Calculated properties

Calculations on C10H5ClO3 (P-1) with r2SCAN+rVV10 yield an energy above hull of 306 meV/atom, a cohesive energy of 5.42 eV/atom and a density of 1.74 g/cm³.